| Formula | Space group | Functional | Result |
|---|---|---|---|
| ZrCu₆Zn₆ | #71 | r2SCAN meta-GGA | electrons per atom (filled shells, Zr 4d) 3.6; band centre from the Fermi level (filled shells, Zr 4d) -1.94 eV; electrons per atom (filled shells, Cu 3d) 9.8; band centre from the Fermi level (filled shells, Cu 3d) -3.28 eV; electrons per atom (filled shells, Zn 3d) 10; band centre from the Fermi level (filled shells, Zn 3d) -7.51 eV |
| Sc₂NiIr | #225 | r2SCAN meta-GGA | electrons per atom (filled shells, Sc 3d) 1.9; band centre from the Fermi level (filled shells, Sc 3d) -2.67 eV; electrons per atom (filled shells, Ni 3d) 8.9; band centre from the Fermi level (filled shells, Ni 3d) -1.93 eV; electrons per atom (filled shells, Ir 5d) 8.1; band centre from the Fermi level (filled shells, Ir 5d) -3.16 eV |
| RbTl2Ni2F7 | I4/mmm | r²SCAN+U | electrons per atom (filled shells, Ni 3d) 8.1; band centre from the valence band top (filled shells, Ni 3d) -2.12 eV; electrons per atom (filled shells, F 2p) 5.7; band centre from the valence band top (filled shells, F 2p) -2.96 eV |
| Sr2VCl6 | P21/c | r²SCAN+U+rVV10 | electrons per atom (filled shells, V 3d) 3.7; band centre from the valence band top (filled shells, V 3d) -1.01 eV; electrons per atom (filled shells, Cl 3p) 5.7; band centre from the valence band top (filled shells, Cl 3p) -3.65 eV |
| BaPdAg₂In | #44 | r2SCAN meta-GGA | electrons per atom (filled shells, In 5s) 1.5; band centre from the Fermi level (filled shells, In 5s) -5.34 eV; electrons per atom (filled shells, In 5p) 2.3; band centre from the Fermi level (filled shells, In 5p) -2.53 eV |
| La₂PdTe | #63 | r²SCAN+rVV10 | electrons per atom (filled shells, La 5d) 2.1; band centre from the Fermi level (filled shells, La 5d) -2.34 eV; electrons per atom (filled shells, La 4f) 0.2; band centre from the Fermi level (filled shells, La 4f) -2.24 eV; electrons per atom (filled shells, Pd 4d) 9.2; band centre from the Fermi level (filled shells, Pd 4d) -3.17 eV |
| K2SrZnBi2 | Pmc21 | r²SCAN+rVV10 | electrons per atom (filled shells, Bi 6p) 4.7; band centre from the Fermi level (filled shells, Bi 6p) -1.60 eV |
| Na₃Cr₃TiSe₈ | #166 | r2SCAN meta-GGA | electrons per atom (filled shells, Cr 3d) 4.7; band centre from the valence band top (filled shells, Cr 3d) -2.28 eV; electrons per atom (filled shells, Ti 3d) 2.5; band centre from the valence band top (filled shells, Ti 3d) -2.82 eV; electrons per atom (filled shells, Se 4p) 4.8; band centre from the valence band top (filled shells, Se 4p) -2.75 eV |
| CrRh₃Pt₁₂ | #123 | r2SCAN meta-GGA | electrons per atom (filled shells, Cr 3d) 4.9; band centre from the Fermi level (filled shells, Cr 3d) -2.18 eV; electrons per atom (filled shells, Rh 4d) 8.2; band centre from the Fermi level (filled shells, Rh 4d) -2.63 eV; electrons per atom (filled shells, Pt 5d) 8.9; band centre from the Fermi level (filled shells, Pt 5d) -3.65 eV |
| Mg2Ag5Ga | Pbam | r2SCAN meta-GGA | electrons per atom (filled shells, Ag 4d) 9.8; band centre from the Fermi level (filled shells, Ag 4d) -5.30 eV; electrons per atom (filled shells, Ga 4s) 1.5; band centre from the Fermi level (filled shells, Ga 4s) -6.51 eV; electrons per atom (filled shells, Ga 4p) 3.0; band centre from the Fermi level (filled shells, Ga 4p) -3.19 eV |
| Y₁₂Ni₆Zn | #204 | r2SCAN meta-GGA | electrons per atom (filled shells, Y 4d) 2.1; band centre from the Fermi level (filled shells, Y 4d) -1.46 eV; electrons per atom (filled shells, Ni 3d) 8.9; band centre from the Fermi level (filled shells, Ni 3d) -2.02 eV; electrons per atom (filled shells, Zn 3d) 10; band centre from the Fermi level (filled shells, Zn 3d) -6.59 eV |
| C₁₉H₁₇ClO₂ | #2 | r²SCAN+rVV10 | electrons per atom (filled shells, Cl 3p) 5.1; band centre from the valence band top (filled shells, Cl 3p) -3.06 eV |